DFT results

hydroxylated (111) surface of bixbyite-type In2O3 with a bridging OH coverage of 3.4 nm⁻², O atom (in CH3O3S; bonded to S, and to In of the surface; one of 3 alike) of the adsorbed product of the step OH* + MeSO3H → O3SMe* + H2O, coverage = 0.56/nm2
functional: HSE06 ΔSCF on r²SCAN+rVV10 geometries
remark: not checked against measurements; the product may have lower forms
O 1s CLS w.r.t. the S-bound O site of gas-phase MsOH: -1.56 eV